DFT results

r2SCAN on r2SCAN+rVV10 geometries predicts that a surface Al atom (bonded to 5 O, and to O of the adsorbate; 1.9 Å below the adsorbate-free surface's top heavy atom) beside intact adsorbed tBuCOOH on amorphous Al2O3 surface at a coverage of 7.2 OH per nm² (adsorption density 0.90 nm⁻²) (remark: one small patch, and a learned potential made the glass; the surface is metastable, as it has a lower form) has an initial-state Bader charge of Al (no core hole) of 2.52 e and an atoms-in-molecules (AIM) charge on Al with the core vacancy present and its charge counted of 2.97 e.